{"compound": "lone Sb ad-atom on Al(110)", "method": "r²SCAN+rVV10", "distance to the nearest Al atom (at its lowest site) [Å]": 2.85, "height above the clean surface's outermost atom (at its lowest site) [Å]": 1.49, "Bader charge (at its lowest site) [e]": -1.26, "magnitude of its Hirshfeld spin moment (at its lowest site) [μB]": 0.00}